Computed values

With DFT-r2SCAN, we obtain for a Pd-for-Zr substitution in lead zirconate titanate 50/50 (R3m, No. 160) (remark: a lower state may be missing; the spin is unsure; this charge state isn't settled) a Pd site-projected magnetic moment inside the PAW augmentation sphere, defect charge +5 of 0.02 μB.